First-principles data

| Crystal | Space group | Case | Theory | Remark | Magnetization M [μB per atom] |
|---|---|---|---|---|---|
| Fe-Co-Ni compound Fe2CoNi | P4/mmm, No. 123 | - | vdW-DF-C09 | - | 1.28 |
| NiFe | P2/m | (001) surface, 22.6 Å film | PBE | - | 1.65 |
| zircon gadolinium vanadate(110) | - | 7.7 Å thick layer | PBE | - | 1.17 |
| CoNi2Cl5Br | Cm, No. 8 | - | r²SCAN0 | - | 0.78 |
| CuZn2As2O8 | P-1 | (001) surface, 12.6 Å film | PBEsol | - | 0.08 |
| Fe-Co-Ni compound Fe3Co2Ni | P4/mmm, No. 123 | (110)-oriented surface, 4.1 Å thick layer | PBEsol | - | 2.14 |
| CoFe | - | (110) film, about 10 Å thick | PBEsol | - | 2.23 |
| Fe2PBr | P4mm, No. 99 | 2D form, 4 ML | rev-vdW-DF2 | - | 1.12 |
| FeCoB (iron cobalt boride) | Fmmm, No. 69 | (110)-oriented surface, 3.6 Å thick layer | PBEsol | - | 1.09 |
| CoNiSi2 | Pmm2 | - | PBE | - | 0.08 |
| TiVO4 (titanium vanadium oxide) | Cmmm, No. 65 | (010)-oriented surface, 6.5 Å thick layer | AM05 | - | 0.17 |
| MnCl3 | P3212 | - | PBE | not the ground state | 1.00 |